First-principles data

1. ScHfTi2N4 in R-3m, (01-18) surface, slab: large: RPBE OH adsorption energy using the revised PBE functional of Hammer, Hansen and Nørskov -1.53 eV
2. trigonal NaPtIr2Te6 in P-31m, No. 162, (0001) facet, slab: large: RPBE (remark: relaxed again to a c axis 14% longer than its try's) OH adsorption energy using the revised PBE functional of Hammer, Hansen and Nørskov 0.41 eV, OOH adsorption energy using the revised PBE functional of Hammer, Hansen and Nørskov 3.69 eV, E_ads(OH) − E_ads(OOH) (RPBE) -3.29 eV
3. orthorhombic Ag2Au in Cmcm, No. 63, (0 0 1) facet, slab: large: RPBE (remark: relaxed again to a volume 9% larger than its try's) OH adsorption energy using the revised PBE functional of Hammer, Hansen and Nørskov 0.81 eV, OOH adsorption energy using the revised PBE functional of Hammer, Hansen and Nørskov 4.14 eV, E_ads(OH) − E_ads(OOH) (RPBE) -3.33 eV
4. KC6Sb3 in P-3m1, (0001) surface, slab: large: RPBE OH adsorption energy using the revised PBE functional of Hammer, Hansen and Nørskov 1.46 eV
5. RhZnSb in F-43m, (111) surface: RPBE OH adsorption energy using the revised PBE functional of Hammer, Hansen and Nørskov 0.16 eV
6. tetragonal Mg2Cu in I4/mcm, No. 140, slab: large: RPBE OH adsorption energy using the revised PBE functional of Hammer, Hansen and Nørskov -1.45 eV